DFT results

Within TASK on r2SCAN geometries, 3C-SiC (F-43m) containing 1.5×10²¹ cm⁻³ of substitutional Zn_C (3.12% of the C sublattice) (regularly spaced neutral dopants, constrained to the pristine r2SCAN cell, no SO coupling) (remark: not checked against measurements) is found to have a doping-induced shift of the lowest level of the split conduction band edge (minority spin) of -0.063 eV, a spectral weight of the lowest minority-spin CBM-derived level of 30 %, a dopant-induced shift ΔE of the second-lowest sublevel of the minority-spin conduction-band edge of 0.198 eV and a 2nd-lowest Ec sublevel spectral weight (minority spin) of 64 %. Within TASK on r2SCAN geometries, 4H-SiC (P63mc) with Pb on 2.78% of the C sites (1.3×10²¹ cm⁻³) (periodic array of neutral dopants, site beside 4 Si (hexagonal), at the undoped r2SCAN lattice, site symmetry 3m, no spin-orbit coupling) (remark: not checked against measurements; another form is close in energy, and other methods may prefer it) is found to have a shift of the lowest split CBM level upon doping of -0.116 eV, a Bloch spectral weight of the lowest-lying level of the split CB edge of 78 %, a shift of the second-lowest split CBM level upon doping of 0.139 eV and a spectral weight of the second-lowest level of the split conduction band edge of 10 %. Within r²SCAN, Te_P-doped InAlP2 (P-4m2) at 3.12% site fraction, 6.8×10²⁰ Te/cm³ (atomically ordered alloy, neutral dopants on a regular lattice, r2SCAN cell of the dopant-free crystal, SOC off) (remark: not checked against measurements) is found to have a shift of the lowest split CBM level upon doping of -0.172 eV, a Bloch spectral weight of the lowest-lying level of the split CB edge of 44 %, a shift of the second-lowest split CBM level upon doping of 0.026 eV and a spectral weight of the second-lowest level of the split conduction band edge of 50 %. Within TASK on r2SCAN geometries, β-Ga2O3 (space group C2/m) doped with 6.3×10²⁰ cm⁻³ Bi substituting for 1.67% of the Ga (periodically repeated neutral dopants, site with 6 O neighbors, r2SCAN lattice constants of the pristine host, no SOC) (remark: not checked against measurements) is found to have a shift of the lowest split CBM level upon doping of -2.748 eV, a Bloch spectral weight of the lowest-lying level of the split CB edge of 9 %, a shift of the second-lowest split CBM level upon doping of 0.139 eV and a spectral weight of the second-lowest level of the split conduction band edge of 90 %. Within r²SCAN, GaAlAs2 (P-4m2) with Mg on 3.12% of the Ga sites (3.4×10²⁰ cm⁻³) (ordered alloy, periodic array of neutral dopants, at the undoped r2SCAN lattice, no spin-orbit coupling) (remark: not checked against measurements) is found to have a shift of the lowest split CBM level upon doping of 0.029 eV, a Bloch spectral weight of the lowest-lying level of the split CB edge of 81 %, a shift of the second-lowest split CBM level upon doping of 0.155 eV and a spectral weight of the second-lowest level of the split conduction band edge of 14 %. B-doped InSb (F-43m, 4.5×10²⁰ cm⁻³, 3.12% of In sites substituted) (neutral dopants in a periodic supercell, lattice constants fixed at the undoped r2SCAN+rVV10 values, without SOC) was studied in LAK on r2SCAN geometries (remark: not checked against measurements), where its shift of the lowest split CBM level upon doping equals -0.180 eV, its Bloch spectral weight of the lowest-lying level of the split CB edge equals 86 %, its shift of the second-lowest split CBM level upon doping equals 0.481 eV and its spectral weight of the second-lowest level of the split conduction band edge equals 10 %. Within TASK on r2SCAN geometries, MgZnO2(Pmc21):Zr_Mg 12.5%, 2.6×10²¹ cm⁻³ (long-range-ordered alloy, q = 0 dopant with periodic images, r2SCAN lattice of the undoped host, site point group m, no SOC) (remark: not checked against measurements; the host is distorted throughout the cell; another form is close in energy, and other methods may prefer it; the conduction band edge is ill-defined) is found to have a shift of the lowest split CBM level upon doping of -1.032 eV, a Bloch spectral weight of the lowest-lying level of the split CB edge of 61 %, a shift of the second-lowest split CBM level upon doping of 1.069 eV and a spectral weight of the second-lowest level of the split conduction band edge of 31 %. bulk AlSb (F-43m) in which C substitutes for 6.25% of the Al (N_C = 1.1×10²¹ cm⁻³) (neutral dopants in a periodic supercell, lattice constants fixed at the undoped r2SCAN+rVV10 values, without SOC) was studied in TASK on r2SCAN geometries (remark: not checked against measurements), where its doping-induced shift of the lowest sublevel of the split conduction band edge (majority spin) equals -0.091 eV, its fraction of the majority-spin conduction-band-edge spectral weight in the lowest of its split levels equals 73 %, its change in energy on doping of the second-lowest component of the split majority-spin conduction band edge equals 0.339 eV and its majority-spin spectral weight of the second-lowest split conduction-band-edge level equals 14 %. 2H-MoS2 (P63/mmc) with Ru on 4.17% of the Mo sites (7.7×10²⁰ cm⁻³) (bulk layered crystal, periodic array of neutral dopants, at the undoped r2SCAN+rVV10 lattice, site symmetry mm2, no spin-orbit coupling) was studied in TASK on r2SCAN+rVV10 geometries (remark: not checked against measurements; another form is close in energy, and other methods may prefer it), where its shift of the lowest split CBM level upon doping equals -0.250 eV, its Bloch spectral weight of the lowest-lying level of the split CB edge equals 10 %, its shift of the second-lowest split CBM level upon doping equals 0.017 eV and its spectral weight of the second-lowest level of the split conduction band edge equals 65 %. 4H-SiC (P63mc) with V on 1.56% of the Si sites (7.6×10²⁰ cm⁻³) (periodic array of neutral dopants, site beside 4 C (quasi-cubic), at the undoped r2SCAN lattice, site symmetry m, no spin-orbit coupling) was studied in r²SCAN (remark: not checked against measurements; another form is close in energy, and other methods may prefer it), where its doping-induced shift of the lowest sublevel of the split conduction band edge (majority spin) equals -0.195 eV, its fraction of the majority-spin conduction-band-edge spectral weight in the lowest of its split levels equals 12 %, its change in energy on doping of the second-lowest component of the split majority-spin conduction band edge equals -0.153 eV, its majority-spin spectral weight of the second-lowest split conduction-band-edge level equals 16 %, its majority-spin doping-induced shift of the third-lowest split conduction band edge level equals -0.040 eV and its spectral weight of the third-lowest component of the split conduction band edge, spin majority equals 28 %. Within TASK on r2SCAN geometries, Te_P-doped InAlP2 (P-4m2) at 1.56% site fraction, 3.4×10²⁰ Te/cm³ (atomically ordered alloy, neutral dopants on a regular lattice, r2SCAN cell of the dopant-free crystal, SOC off) (remark: not checked against measurements) is found to have a shift of the lowest split CBM level upon doping of -0.120 eV, a Bloch spectral weight of the lowest-lying level of the split CB edge of 46 %, a shift of the second-lowest split CBM level upon doping of 0.007 eV and a spectral weight of the second-lowest level of the split conduction band edge of 50 %. C-doped GaP (F-43m, 7.7×10²⁰ cm⁻³, 3.12% of Ga sites substituted) (regularly spaced neutral dopants, constrained to the pristine r2SCAN cell, no SO coupling) was studied in LAK on r2SCAN geometries (remark: not checked against measurements; the conduction band edge is ill-defined), where its doping-induced shift of the lowest sublevel of the split conduction band edge (majority spin) equals -0.115 eV, its fraction of the majority-spin conduction-band-edge spectral weight in the lowest of its split levels equals 46 %, its change in energy on doping of the second-lowest component of the split majority-spin conduction band edge equals 0.079 eV and its majority-spin spectral weight of the second-lowest split conduction-band-edge level equals 38 %. bulk GaN (P63mc) in which fluorine occupies 2.78% of the nitrogen positions (impurity density 1.2×10²¹ cm⁻³) (neutral dopant superlattice, lattice fixed at the undoped r2SCAN value, Cs site, without SOC) was studied in HSE06 on r2SCAN geometries (remark: not checked against measurements; another form is close in energy, and other methods may prefer it; the conduction band edge is ill-defined), where its shift of the lowest split CBM level upon doping equals -2.093 eV, its Bloch spectral weight of the lowest-lying level of the split CB edge equals 18 %, its shift of the second-lowest split CBM level upon doping equals 0.358 eV and its spectral weight of the second-lowest level of the split conduction band edge equals 78 %. AlN (P63mc) with Ge on 6.25% of the Al sites (3.0×10²¹ cm⁻³) (periodic array of neutral dopants, at the undoped r2SCAN lattice, no spin-orbit coupling) was studied in HSE06 on r2SCAN geometries (remark: not checked against measurements; its carriers are neither clearly free nor bound; the conduction band edge is ill-defined), where its doping-induced shift of the lowest level of the split conduction band edge (minority spin) equals -0.937 eV, its spectral weight of the lowest minority-spin CBM-derived level equals 44 %, its dopant-induced shift ΔE of the second-lowest sublevel of the minority-spin conduction-band edge equals 0.308 eV and its 2nd-lowest Ec sublevel spectral weight (minority spin) equals 51 %. bulk AlN (P63mc) in which tin occupies 6.25% of the aluminum positions (impurity density 3.0×10²¹ cm⁻³) (regularly spaced neutral dopants, constrained to the pristine r2SCAN cell, no SO coupling) was studied in r²SCAN (remark: not checked against measurements; its carriers are neither clearly free nor bound; the conduction band edge is ill-defined), where its doping-induced shift of the lowest sublevel of the split conduction band edge (majority spin) equals -1.775 eV, its fraction of the majority-spin conduction-band-edge spectral weight in the lowest of its split levels equals 43 %, its change in energy on doping of the second-lowest component of the split majority-spin conduction band edge equals 0.335 eV and its majority-spin spectral weight of the second-lowest split conduction-band-edge level equals 45 %. ZnO (P63mc) with As on 2.78% of the Zn sites (1.2×10²¹ cm⁻³) (periodic array of neutral dopants, at the undoped r2SCAN lattice, site symmetry m, no spin-orbit coupling) was studied in TASK on r2SCAN geometries (remark: not checked against measurements; another form is close in energy, and other methods may prefer it), where its shift of the lowest split CBM level upon doping equals -1.889 eV, its Bloch spectral weight of the lowest-lying level of the split CB edge equals 10 %, its shift of the second-lowest split CBM level upon doping equals 0.167 eV and its spectral weight of the second-lowest level of the split conduction band edge equals 85 %.